Simulation summary

formula & space group & method & result \\
\hline
ZnLaCa2 & I4/mmm & r²SCAN & V_zz at the La nucleus 2.19 ×10²¹ V/m²; La quadrupolar asymmetry parameter η_Q 0.00; abs(C_Q) for La 10.9 MHz; highest pure quadrupole resonance frequency of lanthanum 2.34 MHz; V_zz at the Zn nucleus 0.70 ×10²¹ V/m²; Zn quadrupolar asymmetry parameter η_Q 0.00 \\
Ga4AuIr3Ca2 & P-4m2 & r²SCAN & V_zz at the Ca nucleus 1.84 ×10²¹ V/m²; Ca quadrupolar asymmetry parameter η_Q 0.27; abs(C_Q) for Ca 1.82 MHz; highest pure quadrupole resonance frequency of calcium 0.386 MHz \\